Calculated properties

- GaO6Y3 [Cmc2_1, orthorhombic]: derived from the RPA on formation and cohesion (on PBEsol's orbitals) RPA formation energy per O atom -5.75 eV
- monoclinic O3Y2 [C2/m, monoclinic]: derived from the RPA on formation and cohesion (on PBEsol's orbitals) RPA formation energy per O atom -6.40 eV
- CeLa2O5 [Pbam, orthorhombic]: derived from the RPA on formation and cohesion (on PBEsol's orbitals) RPA formation energy per O atom -5.70 eV
- O4Sr2Zr [Cmce, orthorhombic]: derived from the RPA on formation and cohesion (on PBEsol's orbitals) RPA formation energy per O atom -5.87 eV
- Ba3O9Sc4 [R-3, rhombohedral]: derived from the RPA on formation and cohesion (on PBEsol's orbitals) RPA formation energy per O atom -6.22 eV
- Ca2LaNbO6 [P2_1, monoclinic]: derived from the RPA on formation and cohesion (on PBEsol's orbitals) RPA formation energy per O atom -5.46 eV
- Ba3O9Y4 [R32, rhombohedral]: derived from the RPA on formation and cohesion (on PBEsol's orbitals) RPA formation energy per O atom -6.14 eV
- Ba3O5Ti [I4/mcm, tetragonal]: derived from the RPA on formation and cohesion (on PBEsol's orbitals) RPA formation energy per O atom -5.62 eV